Computed values

Zn5MgS4Te2 [R3] by hybrid DFT (HSE06) => calculated band gap 2.44 eV
V2Rh3Pt [Cmmm] by AM05 => calculated band gap 0.00 eV
C8H9NTe [P-1] by GW (G0W0@r2SCAN) => calculated band gap 3.70 eV
MoRu2TiN4 [P-3m1], 9 GPa by DFT (r2SCAN) => calculated band gap 0.00 eV